DFT results

low-density a-InGaZnO4 (ρ = 4.75 g/cm³), Ga atom (neighbours O at 1.83, 1.86, 1.86 and 1.93 Å; nearest metal In at 2.99 Å), defect-free, quenched sample 3
functional: r2SCAN ΔSCF
remark: not checked against measurements; a learned potential made the glass
core-level Ga 2p binding-energy shift (relative to its element's mean in the defect-free film): -0.05 eV